Calculations on CaLaN3 (space group Cm) with r²SCAN yield a density of 4.78 g/cm³, an energy above competing phases of -12 meV/atom and a cohesive energy of 5.09 eV/atom.
Calculations on K1 Pt2 Y1 (space group No. 123) with r²SCAN yield a density of 9.08 g/cm³, a cohesive energy of 4.81 eV/atom and a states at Fermi level of 0.18 per eV per atom.
With r²SCAN, we obtain for ordered Sc0.2Ga0.8N (space group No. 36) a density of 5.47 g/cm³, an energy above competing phases of 84 meV/atom and a cohesive energy of 4.78 eV/atom.
Calculations on Hf1 O9 Pt1 Sr3 Ti1 (space group No. 14) with r²SCAN yield a density of 7.27 g/cm³, an energy above competing phases of 4 meV/atom and a cohesive energy of 6.13 eV/atom.
Calculations on alpha-molybdenum disilicide (space group No. 139) with r²SCAN yield a density of 6.30 g/cm³, an energy above competing phases of -147 meV/atom, a cohesive energy of 5.45 eV/atom and a states at Fermi level of 0.07 per eV per atom. As measured, MoSi2 (I4/mmm) has a density of 6.24 g/cm³ (tetragonal, theoretical density).
With r²SCAN+rVV10, we obtain for Be4 Mg1 Se4 Te1 (space group No. 4) a density of 4.25 g/cm³, an energy above competing phases of 48 meV/atom and a cohesive energy of 3.98 eV/atom.
Calculations on Ba2 Ho1 In1 Se5 (space group No. 36) with r²SCAN+rVV10 yield a density of 5.90 g/cm³ and an energy above competing phases of -8 meV/atom.
Calculations on NaCa14Ru(O2)16 (space group C2/m) with r²SCAN yield a density of 3.31 g/cm³, an energy above competing phases of 130 meV/atom and a cohesive energy of 4.58 eV/atom.
Calculations on Bi2 Hf5 O48 Ti17 (space group No. 1) with HSE yield a density of 6.11 g/cm³ and an energy above competing phases of 65 meV/atom.
Calculations on B1 Cl1 S1 (space group No. 150) with optB86b-vdW yield a density of 2.52 g/cm³ and an energy above competing phases of 34 meV/atom.
With r²SCAN, we obtain for L21 Co2TiGe a density of 8.10 g/cm³, an energy above competing phases of -50 meV/atom, a cohesive energy of 5.01 eV/atom and a states at Fermi level of 0.20 per eV per atom.
With r²SCAN, we obtain for Hf1 Sb1 Sc1 (space group No. 194) (no spin) a density of 8.81 g/cm³, a cohesive energy of 4.73 eV/atom and a states at Fermi level of 0.524 per eV per atom.
With r²SCAN, we obtain for Co18 Cu2 Fe10 Ga13 Nb1 Ni4 (space group No. 6) a density of 8.67 g/cm³, an energy above competing phases of 61 meV/atom, a cohesive energy of 4.42 eV/atom and a states at Fermi level of 0.25 per eV per atom.
Calculations on SiS2 (space group P21/c) with r²SCAN+D4 yield a density of 2.21 g/cm³ and an energy above competing phases of -457 meV/atom. In experiments on SiS2 (orthorhombic, Ibam), the density is 2.02 g/cm³.
Calculations on Hf4 N3 Sn2 (space group No. 12) with r²SCAN yield a density of 11.76 g/cm³, a cohesive energy of 6.42 eV/atom and a states at Fermi level of 0.349 per eV per atom.
Calculations on Cu6 Ge1 Li11 Na1 Sn5 (space group No. 156) with r²SCAN yield a density of 5.18 g/cm³, an energy above competing phases of 26 meV/atom, a cohesive energy of 2.88 eV/atom and a states at Fermi level of 0.27 per eV per atom.
With r²SCAN, we obtain for Rh3Pt2Ga2 (space group Ibam) a density of 13.60 g/cm³, an energy above competing phases of 103 meV/atom, a cohesive energy of 5.13 eV/atom and a states at Fermi level of 0.89 per eV per atom.
Calculations on Lu2OsAl3 (space group R-3m) with r²SCAN yield a density of 9.48 g/cm³, an energy above competing phases of 76 meV/atom, a cohesive energy of 5.16 eV/atom and a states at Fermi level of 0.63 per eV per atom.
With r²SCAN, we obtain for TmRh2P2 (space group I4/mmm) a density of 9.58 g/cm³, an energy above competing phases of 73 meV/atom and a states at Fermi level of 0.39 per eV per atom.
With r²SCAN, we obtain for C3 Hf3 N1 Zr1 (space group No. 160) a density of 11.31 g/cm³, an energy above competing phases of 7 meV/atom, a cohesive energy of 7.88 eV/atom and a states at Fermi level of 0.14 per eV per atom.
Calculations on Ba1 La1 O5 Sb1 Zr2 (space group No. 129) with r²SCAN yield a density of 6.04 g/cm³ and a cohesive energy of 6.50 eV/atom.
Calculations on Co1 Ga2 Ru1 (space group No. 225) with r²SCAN yield a density of 9.80 g/cm³, an energy above competing phases of 61 meV/atom, a cohesive energy of 4.44 eV/atom and a states at Fermi level of 0.26 per eV per atom.
Calculations on Co4 Ge2 Nb1 Si2 Zr2 (space group No. 71) with r²SCAN yield a density of 7.61 g/cm³, an energy above competing phases of 43 meV/atom, a cohesive energy of 5.52 eV/atom and a states at Fermi level of 0.29 per eV per atom.
Calculations on Mg4W3Mo2N10H2 (space group Cmcm) with r²SCAN+rVV10 yield a density of 8.48 g/cm³, an energy above competing phases of 69 meV/atom and a cohesive energy of 5.56 eV/atom.
Calculations on LiCeZn7Co15S32 (space group R3m) with r²SCAN yield a density of 4.62 g/cm³ and a cohesive energy of 3.94 eV/atom.
With r²SCAN+rVV10, we obtain for Al1 Li13 Si2 Te4 (space group No. 115) a density of 2.95 g/cm³, an energy above competing phases of 28 meV/atom and a cohesive energy of 3.02 eV/atom.
With r²SCAN+rVV10, we obtain for Ga2 Se16 Sn2 Sr6 Zn3 (space group No. 199) a density of 4.98 g/cm³, an energy above competing phases of 29 meV/atom and a cohesive energy of 3.87 eV/atom.
Calculations on Al4 Be2 Cs1 Rh8 Te2 (space group No. 123) with r²SCAN yield a density of 7.73 g/cm³, an energy above competing phases of 21 meV/atom, a cohesive energy of 5.04 eV/atom and a states at Fermi level of 0.25 per eV per atom.
With r²SCAN+U, we obtain for Ni3V2O8 (nickel orthovanadate) (space group No. 14) a density of 4.57 g/cm³ and an energy above competing phases of 62 meV/atom. When Ni3V2O8 (Cmce) is measured, the density is 4.86 g/cm³ (powder, X-ray density, X-ray and neutron diffraction).
With r²SCAN+rVV10, we obtain for Cs1 Hf4 Sc10 Te24 (space group No. 12) a density of 5.52 g/cm³, an energy above competing phases of 38 meV/atom, a cohesive energy of 4.59 eV/atom and a states at Fermi level of 0.14 per eV per atom.
With r²SCAN, we obtain for Lu2SCl4 (space group C2/c) a density of 3.73 g/cm³, an energy above competing phases of 21 meV/atom and a cohesive energy of 4.89 eV/atom.
With r²SCAN, we obtain for Cu1 Ga1 O3 S1 Sr2 (space group No. 129) a density of 5.51 g/cm³, an energy above competing phases of 15 meV/atom and a cohesive energy of 4.94 eV/atom.